{"compound": "In2Se (indium(I) selenide)", "space_group": "C2/m", "system": "at 4 GPa", "method": "BEEF-vdW", "remark": "doubtful: it includes the strain energy of another functional's geometry", "enthalpy relative to the Pnnm phase [meV atom⁻¹]": -76.43}